cubic EuF2: calculated and measured properties

### Lattice constant a
| source | value | notes |
|---|---|---|
| experiment | 5.8 Å | fluorite, 298 K |
| LDA | 5.659 Å | calculated |
| LAK | 5.835 Å | calculated |
| revPBE | 5.967 Å | calculated |
| rVV10 | 5.833 Å | calculated |
| HSE06 | 5.859 Å | calculated |
| RPBE | 5.996 Å | calculated |
| PBEsol | 5.75 Å | calculated |
| PBE0 | 5.856 Å | calculated |
| AM05 | 5.794 Å | calculated |
| rev-vdW-DF2 | 5.817 Å | calculated |
| r²SCAN | 5.803 Å | calculated |
| revPBE+D3 | 5.884 Å | calculated |
| PBE | 5.878 Å | calculated |
| r2SCANh | 5.813 Å | calculated |

### C44
| source | value | notes |
|---|---|---|
| experiment | 29.91 GPa | single crystal |
| experiment | 29.9 GPa | fluorite, single crystal, 300 K, ultrasonic |
| experiment | 31.7 GPa | fluorite, single crystal, 77 K, ultrasonic |
| BEEF-vdW | 24.4 GPa | calculated |
| r2SCAN+D3 | 31.8 GPa | calculated |
| PBE0 | 29.7 GPa | calculated |
| BLYP | 25.7 GPa | calculated |
| PBE+D3 | 27.4 GPa | calculated |
| r2SCANh | 32.2 GPa | calculated |
| vdW-DF-cx | 29 GPa | calculated |
| PBEsol | 30 GPa | calculated |
| vdW-DF3-opt2 | 29.6 GPa | calculated |
| HSE06 | 29.4 GPa | calculated |
| optB88-vdW | 28.9 GPa | calculated |
| LDA | 33.8 GPa | calculated |
| PBE | 26.4 GPa | calculated |
| r²SCAN | 31.3 GPa | calculated |

### Density
| source | value | notes |
|---|---|---|
| experiment | 6.5 g/cm³ | cubic |
| experiment | 6.495 g/cm³ | cubic |
| experiment | 6.35 g/cm³ | CaF2 type, powder, 303 K, X-ray diffraction |
| PBE | 6.21 g/cm³ | calculated |
| r²SCAN | 6.44 g/cm³ | calculated |
| HSE06 | 6.28 g/cm³ | calculated |
| PBEsol | 6.635 g/cm³ | calculated |
| r2SCAN+rVV10 | 6.55 g/cm³ | calculated |

### LO phonon
| source | value | notes |
|---|---|---|
| experiment | 347 cm⁻¹ | fluorite, 298 K |
| HSEsol | 354 cm⁻¹ | calculated |
| PBEsol+U, on the crystal relaxed again in that, with a U of 8.8 eV on Eu | 348 cm⁻¹ | calculated |
| B3LYP | 337 cm⁻¹ | calculated |
| PBEsol+U, on the crystal relaxed again in that | 349 cm⁻¹ | calculated |

### Debye temperature
| source | value | notes |
|---|---|---|
| experiment | 243 K | CaF2 type, 298 K, diffraction, X-ray Debye-Waller factors |
| experiment | 287.4 K | fluorite, 300 K, from elastic constants, from room-temperature elastic constants |
| r²SCAN | 297 K | calculated |

### TO phonon
| source | value | notes |
|---|---|---|
| experiment | 203 cm⁻¹ | fluorite, 80 K |
| experiment | 194 cm⁻¹ | fluorite, 298 K |
| AM05 | 161 cm⁻¹ | calculated |
| PBE | 159 cm⁻¹ | calculated |
| r²SCAN | 186 cm⁻¹ | calculated |
| r2SCAN+D4 | 189 cm⁻¹ | calculated |
| HSE06 | 177 cm⁻¹ | calculated |
| r2SCAN+rVV10 | 195 cm⁻¹ | calculated |
| r2SCANh | 191 cm⁻¹ | calculated |
| rev-vdW-DF2 | 173 cm⁻¹ | calculated |
| optB88-vdW | 177 cm⁻¹ | calculated |
| PBEsol | 175 cm⁻¹ | calculated |
| PBE0 | 179 cm⁻¹ | calculated |
| vdW-DF3-opt2 | 177 cm⁻¹ | calculated |
| LDA | 196 cm⁻¹ | calculated |
| r2SCAN+D3 | 191 cm⁻¹ | calculated |